HSE06 predicts that Co_Ni in cubic Ta₃Ni (Pm3̄n) (sublattice concentration 1/8) has a substitution energy of 0.47 eV.

PBEsol predicts that a neutral Ni-on-Cu antisite (next to 8 Al, 3 Cu and 3 Ni) in CoNi2Cu3Al6 (Cmmm) (24-atom cell) has a density of states within about 0.4 eV of the Fermi level of 0.370 states/eV per atom, a spin polarisation near the Fermi level of -1.67 %, a net spin moment of the cell of 0.287 μB and a largest spin moment on one atom of 0.170 μB.

HSE06 gives CaIr2RhAl4 (R-3m) (remark: doubtful: it includes the strain energy of another functional's geometry) an energy of formation of -0.96 eV per atom.

PBEsol predicts that orthorhombic LaCoIr (Imma) has a density of states within about 0.4 eV of the Fermi level of 1.206 states/eV per atom.